| crystal | space group | system | theory | remark | result |
|---|---|---|---|---|---|
| monoclinic CuIn2Sb2 | P21/c | (001) face, d_slab = 5.6 Å | PBEsol | doubtful | DOS within ~0.2 eV of E_F 0.278 states/eV per atom |
| orthorhombic RhGeO4 | Cmmm | (100) face, d_slab = 12.6 Å | PBEsol | - | DOS within ~0.2 eV of E_F 0.542 states/eV per atom |
| Sc6ZnTe2 | P-62m | - | BEEF-vdW | - | DOS within ~0.2 eV of E_F 1.245 states/eV per atom |
| MoNiSi | Pnma | (100) surface, 11.9 Å film | HSE06 | - | DOS within ~0.2 eV of E_F 0.408 states/eV per atom |
| tetragonal Mg5Pd4Ni | P4/mmm | - | r2SCAN | doubtful | DOS within ~0.2 eV of E_F 0.312 states/eV per atom |
| Ti2Nb3Ru5 | - | (100) thin film, approx. thickness: 13 Å, orientation: {211} (parent cubic basis), substitution: Al for outermost Ru | HSE06 | - | DOS within ~0.2 eV of E_F 0.403 states/eV per atom |
| monoclinic Tl2WCl4Br2 | C2/m | (001) face, d_slab = 11.4 Å | rev-vdW-DF2 | - | DOS within ~0.2 eV of E_F 1.125 states/eV per atom |
| hexagonal LaCuIn | P-62m | - | r2SCAN | - | DOS within ~0.2 eV of E_F 0.572 states/eV per atom |
| Fe3Ni | R-3m | (0001) surface, 5.7 Å film | HSE06 | - | DOS within ~0.2 eV of E_F 0.188 states/eV per atom; spin polarisation of the electronic states near the Fermi level -7.04 %; highest spin magnetic moment among all atomic sites 3.339 μB |
| tetragonal MgNbZn2 | P4/mmm | (110) face, d_slab = 6.2 Å | r2SCAN | doubtful | DOS within ~0.2 eV of E_F 0.640 states/eV per atom |
| tetragonal MgZrSb | I4/mmm | (001) face, d_slab = 14.7 Å | PBEsol | - | DOS within ~0.2 eV of E_F 0.489 states/eV per atom |
| monoclinic Y2IrGe | P21/m | (100) face, d_slab = 10.7 Å | HSE06 | - | DOS within ~0.2 eV of E_F 0.645 states/eV per atom |
| tetragonal Y4HfN5 | I4/m | (110) face, d_slab = 5.3 Å | r²SCAN+SOC | - | DOS within ~0.2 eV of E_F 0.287 states/eV per atom |
| trigonal La2Au6Al | P-3m1 | (11-20) face, d_slab = 12.5 Å | r2SCAN | - | DOS within ~0.2 eV of E_F 0.426 states/eV per atom |
| hexagonal Y3Au5 | P-62m | (10-10) face, d_slab = 18.9 Å | r²SCAN+SOC | - | DOS within ~0.2 eV of E_F 0.629 states/eV per atom |
| Ti6Sn2O | P-3m1 | (0001) surface, 9.4 Å film | r2SCAN | - | DOS within ~0.2 eV of E_F 1.236 states/eV per atom |
| Sc4TiAs5 | - | (100) film, about 8 Å thick ({310} on the underlying cubic axes) | r2SCAN | - | DOS within ~0.2 eV of E_F 0.403 states/eV per atom |
| tetragonal BaMgPt2Al | I-4m2 | (100) face, d_slab = 4.3 Å | r²SCAN+SOC | doubtful | DOS within ~0.2 eV of E_F 0.523 states/eV per atom |
| tetragonal RhNiP | P4/nmm | (100) face, d_slab = 3.5 Å | PBEsol | - | DOS within ~0.2 eV of E_F 0.466 states/eV per atom |
| TaPtZn2 | P4mm | (110) surface, 8.0 Å film | vdW-DF3-opt1 | - | DOS within ~0.2 eV of E_F 0.538 states/eV per atom |
| tetragonal SrIr2As2 | I4/mmm | (100) face, d_slab = 8.1 Å | r2SCAN | - | DOS within ~0.2 eV of E_F 0.302 states/eV per atom |
| PdNi2B | Cmcm | (010) surface, 8.3 Å film | r2SCAN | - | DOS within ~0.2 eV of E_F 0.653 states/eV per atom |
| cubic MgZrRuRh | F-43m | - | r²SCAN+D3(BJ)-ATM | - | DOS within ~0.2 eV of E_F 0.571 states/eV per atom; mean Fermi speed 5.454 10⁵ m/s |
| tetragonal CaMnNiP2 | I-4m2 | (100) face, d_slab = 3.8 Å | HSE06 | - | DOS within ~0.2 eV of E_F 0.367 states/eV per atom; spin polarisation of the electronic states near the Fermi level -62.43 %; highest spin magnetic moment among all atomic sites 3.871 μB |
| CeTeCl | P4/nmm | (100) surface, 6.6 Å film | PBEsol+D3(BJ) | - | DOS within ~0.2 eV of E_F 4.561 states/eV per atom; spin polarisation of the electronic states near the Fermi level 98.72 %; highest spin magnetic moment among all atomic sites 0.957 μB |
| tetragonal Ag3CuAl2 | P4mm | (110) face, d_slab = 4.3 Å | HSEsol | doubtful | DOS within ~0.2 eV of E_F 0.339 states/eV per atom |
| monoclinic Ti2WCu4Al | P21/m | (010) face, d_slab = 8.4 Å | r²SCAN+D3(BJ) | - | DOS within ~0.2 eV of E_F 0.620 states/eV per atom |
| hexagonal Zr2SbP | P63/mmc | (11-20) face, d_slab = 9.5 Å | r2SCAN | - | DOS within ~0.2 eV of E_F 0.421 states/eV per atom |
| monoclinic Y6N5F | C2/m | (010) face, d_slab = 15.5 Å | HSE12s | - | DOS within ~0.2 eV of E_F 0.179 states/eV per atom |
| tetragonal HfTiCu | I4mm | (110) face, d_slab = 6.4 Å | AM05 | - | DOS within ~0.2 eV of E_F 1.485 states/eV per atom |
| tetragonal Ti4MoIr5 | P4/mmm | (110) face, d_slab = 8.1 Å | r²SCAN+SOC | - | DOS within ~0.2 eV of E_F 0.794 states/eV per atom |
| orthorhombic TiPt5 | Cmmm | (100) face, d_slab = 3.9 Å | HSE06 | - | DOS within ~0.2 eV of E_F 0.369 states/eV per atom |